DFT results

Compound; System; Functional; Remark; ΔE_vac vs. the unmodified surface (referenced to the potential deep in the slab) [eV]
a rearranged form of fluorinated β-Ga2O3(010), with terminal F and bridging F, after replacing 0.7 O per nm² by 2 F each; 1.37 nm² cell; rev-vdW-DF2//r2SCAN+rVV10; a rebuilt layer, which a real surface needn't reach; 0.09